DFT results

crystal  system  functional  remark  ground-state Bader charge of Ru [e]  q_Bader(Ru) with the core hole (hole charge included) [e]
0.25 ML O(hcp)/Ru(0001)-(2×2)  surface Ru atom (bonded to H and 9 Ru; 1.2 Å below the adsorbate-free surface's top heavy atom; one of 2 alike) beside reacted AsH3 (split into As (on Ru) and 3 × H (on Ru)), adsorbate coverage of 0.99 per nm²  r2SCAN on r2SCAN+rVV10 geometries  other products may be lower  0.05  -0.24